Computed values

Formula; Space group; System; Functional; Remark; Result
the aqueous equilibrium [Sr(C4H4O6)(H2O)6] ⇌ [Sr(C4H4O6)(OH)(H2O)5]⁻ + H⁺; -; ligand, in any protonation state: L-tartrate; ωB97M-V/C-PCM//B3LYP-D4 with no outer waters and a literature proton hydration energy; the same calculation in ωB97M-V/SMD missed its lab check; pK_a at 25 °C 18.3
PbF2(111) in the β phase; -; top Pb atom (originally bonded to 7 F) carrying 1 C2H5 (the surface has 1 F fewer), 1.35 nm² supercell; r²SCAN+rVV10; -; "atomic charge of Pb from Bader analysis 1.21 e; total Bader charge of the ligands -0.36 e; outward atomic displacement of Pb -0.48 Å; shortest bond length between the Pb atom and the surface 2.40 Å; remaining back-bond count of the Pb atom to the surface 4"
bare hexagonal La2O3(0001); -; ordered monolayer of the sulfonic acid C18H38O3S (R-SO3H → RSO3* + H*, R = octadecyl, H* on a surface anion), 4.99 molecules per nm², 2 per cell; BEEF-vdW on rev-vdW-DF2 geometries; "this kind of calculation missed its lab check; such changes were mostly too negative; includes a rearrangement of the surface"; coating-induced work function change Δφ from the vacuum level shift under flat-band conditions 0.03 eV
Sc impurity in the Σ17 (410)/[001] symmetrical tilt grain boundary of fcc Cu; -; A = 0.79 nm² per solute; RPBE; the same calculation in r2SCAN missed its lab check; segregation energy at the preferred site with respect to the substitutional position in bulk Cu (negative = exothermic) -1.27 eV
VN; P-6m2; Bi_V defect; PBEsol on r²SCAN geometries; not checked against measurements; dissolution energy of Bi with elemental bulk Bi and V as reference states 9.50 eV
attack by H2O2, with retention of its O–O bond, that ruptures the V–O bond of a VO(OH)2-OVO(OH)2 cluster representing V2O5 in aqueous medium; -; 3 additional explicit H₂O, etchant at 1 mol L⁻¹, path starting with binding of the new group at the metal center; PBE0-D3(BJ)/SMD//B3LYP-D4; "this method missed its lab check; includes the metal's uptake of water; the metal may hold too few waters; forms with a further bridge, which can be much lower, were left out"; "ΔG_TS4 relative to the sum of the isolated reactants (V-O scission, T = 25 °C) 35.7 kJ/mol; free energy of the product complex with respect to the isolated reactants at 25 °C 28.9 kJ/mol"
the reaction SiCl* → Cl* + Si* on Ni-terminated δ-Ni2Si(100) (axes b < a < c) precovered with 15.3 Si per nm²; -; 1.05 nm² cell; harmonic transition-state theory on RPBE//rev-vdW-DF2; the barrier may be too high, as the path starts above the reactants' lowest state; log10 of the site-normalized backward rate constant in s⁻¹ at unit coverages, 300 °C 4.3
bare TiN(100); -; one impact of a neutral 25 eV Ar atom, incident along the normal, aimed at a point 0.1 Å from the middle of the widest gap between the top atoms, on a line that passes 1.40 Å from N at the top and 1.58 Å from N at the top, slab at 0 K, at the moment of the greatest force on the projectile; PBEsol on r²SCAN geometries; "not checked against measurements; one trajectory, not a mean"; E_pot relative to the resting slab plus the isolated projectile 13.46 eV
the reaction Pt(CH3)3(Cp)* → Pt(CH3)2(Cp)* + CH3* on Si-terminated PtSi(011) (axes b < a < c) precovered with 3.8 CH3 per nm²; -; 1.58 nm² cell; optB88-vdW//rev-vdW-DF2; "the same calculation in rev-vdW-DF2 missed its lab check on clean surfaces' barriers; the saddle is mainly another motion than the bond's breaking"; "barrier height from the adsorbed reactant to the transition state 0.84 eV; apparent activation energy relative to the gas-phase reactant -0.94 eV"
amorphous-phase In2O3; -; "O atom (bonded to 4 In; to 3 In without the defect; 2.40 Å from the defect) at an O vacancy (charge +2; the missing O was bonded to 3 In; nearest metals In at 2.0 Å, In at 2.1 Å, In at 2.2 Å, In at 3.4 Å and In at 3.6 Å)"; r²SCAN; "such values missed their lab check; a learned potential made the glass"; "¹⁷O quadrupolar coupling constant C_Q 4.51 MHz; electric-field-gradient (EFG) asymmetry η 0.20"
Ge–O bond cleavage in Ge(OH)F2-OSiH3, a cluster model of oxidized SiGe, via acidic hydrolysis with H3O⁺ in aqueous solution; -; 3 additional explicit water molecules, 1 M etchant, associative mechanism; PBE0-D3(BJ)/SMD//B3LYP-D4; "this method missed its lab check; probably too high, as the hydronium must stay beside the bond"; "Gibbs energy ΔG at 25 °C of the third intermediate (an adduct) referenced to infinitely separated reactants 34.1 kJ/mol; ΔG_TS4 relative to the sum of the isolated reactants (Ge-O scission, T = 25 °C) 48.7 kJ/mol; free energy of the product complex with respect to the isolated reactants at 25 °C 36.5 kJ/mol"
hydroxylated (101) face of α-cristobalite (SiO2) bearing 4.9 Q³ silanols per nm²; -; "etch step (*O)SiF3 + HCl(g) + H2O(g) → *OH + H2O(g) + SiClF3(g) (HCl breaking the last Si-O back bond, with H2O as the proton's relay; once the site has reacted with 2 HF), cell area 1.63 nm²"; r²SCAN+rVV10; -; "vacuum-referenced highest occupied eigenvalue of the slab prior to the step -8.26 eV; position of the slab's lowest empty level prior to reaction, with the vacuum level set to zero -1.62 eV; position of the slab's highest occupied electronic level after the step and loss of any gaseous product (vacuum level set to zero) -8.31 eV; vacuum-aligned lowest unoccupied level of the product slab, free of gaseous products -1.79 eV"
bare (10-10) surface of AlN; -; ordered monolayer of the sulfonic acid C4H10O3S (R-SO3H → RSO3* + H*, R = butyl, H* on a surface anion), molecular coverage 3.24 nm⁻², 1 per periodic cell; rev-vdW-DF2; -; "tail gauche bond count 0 per cell; average number of bonds between adsorbate and surface, N_b 2 per molecule; average O–Al bond length (molecule–surface) 1.89 Å"
dissociation of adsorbed SiCl2F into adsorbed SiCl2 and F on the Si/Ti-terminated Ti5Si3(0001) surface; -; -; harmonic transition-state theory on optB88-vdW//rev-vdW-DF2; "the same calculation in rev-vdW-DF2 missed its lab check on barriers; the program warned about an electronic state; the barrier may be too low, as DFT didn't follow the whole path"; "200 °C forward rate constant, log10(k/s⁻¹) 5.9; 300 °C forward rate constant, log10(k/s⁻¹) 7.1; 400 °C forward rate constant, log10(k/s⁻¹) 8.0; log10 of the site-normalized backward rate constant in s⁻¹ at unit coverages, 300 °C -3.0"
amorphous Ga2O3; -; "O atom (bonded to 3 Ga; 3.22 Å from the defect) at an O vacancy holding one H (charge -1; as H on metal; the missing O was bonded to 3 Ga; nearest metals Ga at 1.7 Å, Ga at 1.7 Å, Ga at 2.0 Å, Ga at 3.3 Å and Ga at 3.3 Å)"; r²SCAN; "such values missed their lab check; a learned potential made the glass; metals trap two of the electrons"; "¹⁷O quadrupolar coupling constant C_Q 4.02 MHz; electric-field-gradient (EFG) asymmetry η 0.67"
c-Si; -; Te_Si–Zn_Si complex, charge +1, spin 1/2, about Cs symmetry, nucleus: Si with 3 Si at 2.32 to 2.36 Å and 1 Zn at 2.39 Å, with the most spin, mean of 2 alike; DD-PBE0 on HSE06 geometries; "probably depends on the cell's size; the isotropic part lacks core polarization"; "²⁹Si Fermi contact term -31.7 MHz; axial spin-dipolar term b of the ²⁹Si A-tensor (A∥ = a_iso + 2b) -15.7 MHz"